SiIN(C(CH3)(NCH(CH3)2))(CH(CH3)2) adsorbed on Ni/Si-terminated NiSi(010) (axes b < a < c) was studied in optB88-vdW//rev-vdW-DF2 (remark: the same calculation in rev-vdW-DF2 missed its lab check), where its formation energy with gas-phase CH4, NH3, SiH4, HI and H2 molecules as reference equals 3.20 eV. dissociative electron attachment to gas-phase WCl5(OH) forming OH⁻ and WCl5 was studied in CCSD(T)//ωB97X-D3(BJ) (remark: not checked against measurements; some of this molecule's thresholds have a large triples correction), where its minimum energy thermochemically required for the reaction at 0 K equals 1.10 eV. Within DFT (LDA), a PtSSe (S-Pt-Se from the bottom) on PtSe2 bilayer as its top layer slides from the AbC AbC into the AbC BcA stacking (site order bottom to top, uppercase = anion, coherently strained layers) (remark: not checked against measurements; the LDA lacks long-range dispersion) is found to have an interlayer binding energy for AbC AbC stacking of 23.40 meV Å⁻². Within HISS, a Si dangling bond (backed by two Si and one Ge, a centre of the Pb family) with added S near the interface of SiO2 on strained Si0.75Ge0.25(001), lattice-matched in-plane to Si (at a depth of 0.9 Å in the Si0.75Ge0.25 from interface 1) (remark: one site in one model; a lower structure may be missing; the same calculation in HSE06 missed its lab check) is found to have a 0/-1 CTL relative to the Si0.75Ge0.25 VBM of 0.32 eV. Within LAK on r2SCAN geometries, Hg-doped GaAs (F-43m, 6.9×10²⁰ cm⁻³, 3.12% of Ga sites substituted) (neutral dopants on a regular lattice, r2SCAN cell of the dopant-free crystal, SOC off) (remark: the same calculation in HSE06 missed its lab check) is found to have a blue shift of the absorption edge of 0.251 eV, an optical effective mass of holes m*_opt of 0.436 m₀ and an unscreened Drude plasma energy of 1.47 eV. An S atom (in F3S; bonded to 3 F, and to O of the surface) of reacted SF4 (split into F3S (on O) and F (on Al)) on clean (0001)-oriented α-Al2O3 surface (adsorption density 0.73 nm⁻²) was studied in r2SCAN+rVV10 (remark: other products may be lower), where its length of the shortest sulfur–fluorine bond equals 1.54 Å, its maximum bond distance r_max(S–F) equals 1.60 Å, its S(adsorbate)-O(surface) bond distance equals 2.10 Å and its perpendicular height above the outermost heavy atom of the adsorbate-free substrate equals 1.9 Å. An O atom (bonded to 1 In, 1 Ga and 2 Zn; 2.64 Å from the defect) at an O vacancy with two H 3.6 and 3.9 Å away (charge +2; as one H on metal and a hydroxyl; the missing O was bonded to 1 In and 3 Zn; the metals nearest to the vacant site are Zn at 1.7 Å, Zn at 2.2 Å, Zn at 2.2 Å, In at 2.5 Å and Zn at 3.0 Å) in amorphous In-Ga-Zn-O (In:Ga:Zn = 2:1:3) was studied in DFT-r2SCAN (remark: not checked against measurements; a learned potential made the glass; without the cell's charged background, about 0.2 eV higher per unit of positive charge; with the core hole its sign may differ), where its initial-state O 1s core-level binding energy shift relative to the O average in the defect-free film equals 0.71 eV and its initial-state O 1s core-level binding energy shift relative to the same atom in the defect-free structure equals 0.39 eV. Within ωB97X-D3(BJ), an intermediate of the gas-phase addition Ta((CH3)3CN)(N(CH3)2)3 + BCl3 → Ta(BCl2NC(CH3)3)(N(CH3)2)3Cl (singlet, with both the old and the new bonds) is found to have an entropy difference ΔS vs. free reactants (298 K, 1 bar) of -205.4 J/(mol K) and a sum of Hirshfeld atomic charges Σq over the fragment from reactant 1 of 0.29 e. Within LC-ωPBE-D3(BJ)/SMD//B3LYP-D4, the aqueous cleavage of the Si-O bond of SiF3-OSO2OH (a cluster model of SiO2 in sulfuric acid) by water (helped by H3PO4) (associative pathway, 3 additional explicit waters, etchant concentration 1 mol/L) (remark: this method missed its lab check; the change with temperature is unreliable; a lower path may exist) is found to have a log10 of the Eyring rate constant per bond (s⁻¹) at 80 °C and 1 M etchant of 8.2. An F atom (bonded to 2 W of the surface; one of 2 alike) of the adsorbed product of the step WF5* → WF4* + F* (earlier: WF6 dissociates at its bond to F) on W(110) (clean surface) (adsorption density 0.88 nm⁻²) was studied in RPBE ΔSCF on r2SCAN+rVV10 geometries (remark: not checked against measurements; the product may have lower forms), where its F 1s binding energy shift relative to F bonded to W in gas-phase WF6 (work function of the adsorbate-free surface added) equals -3.99 eV. Within DFT-r2SCAN, a Ga atom (bonded to 4 O; 3.68 Å from the defect) at interstitial H (charge -1; as H on metal; nearest metals Ga at 1.6 Å, Ga at 1.8 Å, Ga at 2.8 Å, Ga at 2.8 Å and Ga at 3.0 Å) in amorphous Ga2O3 (remark: such values missed their lab check; a learned potential made the glass; usually not the lowest form at this charge; includes a lasting rearrangement of the glass; the sign means little, as η is near 1) is found to have a ⁷¹Ga quadrupolar coupling constant C_Q of 22.6 MHz and an asymmetry parameter of the nuclear quadrupole interaction of 0.90. C on O's site next to Nb on Zr's site in monoclinic ZrO2 (space group P21/c) (charge -2, spin 1/2, on the O site with 4 Zr at a mean 2.21 Å, about C1 symmetry, nucleus: Nb with 1 C at 2.02 Å and 6 O at 2.10 to 2.33 Å, part of the defect and with the most spin) was studied in PBEsol on HSE06 geometries, where its net spin within the atom's Voronoi cell equals 0.540 electrons. A Si atom (in C4H12NSi; bonded to N and 2 C, and to 2 Ta of the surface) of reacted SiMe3(NMe2) (split into C4H12NSi (on Ta), CH2 (on Ta) and H (on Ta)) on bare θ-TaN(0001), ending in Ta (coverage 1.12 per nm²) was studied in RPBE ΔSCF on r2SCAN+rVV10 geometries (remark: its lab check passed, but had no case like this; the surface is metastable, as it has a lower form; other products may be lower), where its Si 2p3/2 binding energy (referenced to the Fermi level, calibrated to one measured line) equals 100.15 eV. Within HSE06 ΔSCF on r2SCAN+rVV10 geometries, an S atom (in SH; bonded to H, and to La of the surface; accepting 5 H bonds from O) of reacted H2S (split into SH (on La) and H (on O)) on La2O3(0001) (hexagonal, hydroxylated, 10.0 OH/nm²) (adsorption density 0.83 nm⁻²) (remark: not checked against measurements; one of several forms of this termination; the surface is metastable, as it has a lower form; other products may be lower; a little less sure, as it converged slowly) is found to have an EB(S 2p3/2) − EB(S 2p3/2 of S bonded to 2 H in gas-phase H2S) of -5.45 eV. Within r2SCAN ΔSCF, a Ga atom (with a share of the trapped electrons; neighbours O at 1.89, 1.90 and 1.93 Å; nearest metal Ga at 2.63 Å; 1.65 Å from the defect) at an O vacancy (charge 0; the missing O was bonded to 3 Ga; nearest metals Ga at 1.6 Å, Ga at 1.7 Å, Ga at 2.3 Å, Ga at 3.2 Å and Ga at 3.3 Å) in amorphous gallium-zinc oxide (5:1 Ga:Zn) (remark: not checked against measurements; a learned potential made the glass; includes a lasting rearrangement of the glass) is found to have a Ga 2p binding energy relative to the average for gallium in the defect-free film of -0.31 eV. A Ga atom (with a share of the trapped electrons; neighbours O at 1.94, 1.94, 1.95 and 2.22 Å; nearest metal Ga at 2.42 Å; 1.72 Å from the defect) at an O vacancy (charge 0; the missing O was bonded to 3 Ga; nearest metals Ga at 1.2 Å, Ga at 1.7 Å, Ga at 3.0 Å, Zn at 3.1 Å and Ga at 3.5 Å) in amorphous In-Ga-Zn oxide (In:Ga:Zn = 1:4:1) was studied in DFT-r2SCAN (remark: a learned potential made the glass), where its defect-induced increase in the s-electron population of the atom's sphere equals 0.11. Within ωB97M-V//ωB97X-D3(BJ), the gas-phase formation of BBr(OH)2 and HBr from BBr2OH and H2O by protonolysis is found to have a quantum tunnelling correction factor at 100 °C from the Eckart model for the highest transition state of 1.4, a quantum tunnelling correction factor at 200 °C from the Eckart model for the highest transition state of 1.2, a quantum tunnelling correction factor at 300 °C from the Eckart model for the highest transition state of 1.1 and a quantum tunnelling correction factor at 400 °C from the Eckart model for the highest transition state of 1.1. BP (F-43m) with 3.12% of the P atoms replaced by Se (1.3×10²¹ cm⁻³) (neutral dopants on a regular lattice, r2SCAN cell of the dopant-free crystal, SOC off) was studied in LAK on r2SCAN geometries (remark: the same calculation in HSE06 missed its lab check), where its optical effective mass for the same electron doping modeled by a rigid Fermi-level shift in the undoped host equals 0.416 m₀ and its unscreened plasma frequency ħω_p (rigid-band model of the undoped host, same electron density) equals 2.11 eV. The band of the skeletal bend at CH bonded to two C and Ir (mixed with the skeletal bend at Ir bonded to two C and 9 Ir; bend of CH bonded to two C and Ir; the highest in wavenumber of 4 such; 2 modes per cell) at the reacting site after the step RuCp2 → Ru(C5H5)* + C5H5* on Ir(111) with fcc-site O at one-quarter-monolayer coverage in a (2×2) arrangement (1.0 nm² supercell) was studied in r2SCAN+rVV10 (remark: such values missed their lab check in r2SCAN+rVV10; the product may have lower forms), where its lowest harmonic frequency in the band equals 780 cm-1 and its maximum harmonic wavenumber among the band's modes equals 787 cm-1. Within DFT-r2SCAN, an O atom (bonded to 3 In; 2.96 Å from the defect) at interstitial H (charge -1; as H on metal; nearest metals In at 1.8 Å, In at 2.1 Å, In at 2.8 Å, In at 3.1 Å and In at 3.2 Å) in amorphous indium-zinc oxide (5:1 In:Zn) (remark: such values missed their lab check; a learned potential made the glass; usually not the lowest form at this charge) is found to have a ¹⁷O NMR quadrupolar coupling parameter C_Q of 5.13 MHz and an asymmetry parameter of the nuclear quadrupole interaction of 0.34. The (C_O–F_O) defect complex in low quartz (silicon dioxide) (total magnetic moment 0 μB for q = +1 and 1 μB for q = 0) was studied in HISS, where its offset ΔQ of the potential energy curve minima for charge states +1 and 0 equals 2.27 amu^½ Å and its largest shift in atomic position between the relaxed +1 and 0 charge states equals 0.21 Å. Within rev-vdW-DF2//r2SCAN+rVV10, the etch step *ReF4 + *F → ReF5(g) (the Re is an adatom, and takes F from the terrace) on Re(0001) at a terrace loading of 8.6 F/nm² (surface unit cell of 1.05 nm²) (remark: not checked against measurements; the open-shell product is less sure; the reference surface relaxed to a lower form; the surface rearranged as it relaxed) is found to have an overall barrier including desorption (largest rise from any state to a later one) of 3.04 eV. Within rev-vdW-DF2, F out-diffusion at the Co/Si-terminated CoSi(100) surface (5.1 fluorine adatoms per square nanometer (4 per cell), all left on the surface but the most weakly bound, which reaches its best buried site no deeper than 2.15 Å from its best site 2.15 to 4.3 Å down) (remark: not checked against measurements; metastable, as a structure with a displaced host atom lies lower; the saddle leads to a state with a displaced host atom; not the effective barrier, as the route passes a lower minimum that would trap the atom) is found to have an ETS − EIS without zero-point energy of 0.52 eV. Within LAK on r2SCAN geometries, an O atom (bonded to 3 In and 1 Zn; 3.06 Å from the defect) at interstitial H (charge +1; as a hydroxyl; nearest metals Zn at 2.4 Å, Zn at 2.5 Å, Zn at 2.6 Å, Zn at 2.7 Å and In at 2.7 Å) in amorphous indium-zinc oxide (1:2 In:Zn) (remark: such values missed their lab check; a learned potential made the glass) is found to have a ¹⁷O NMR quadrupolar coupling parameter C_Q of -1.26 MHz.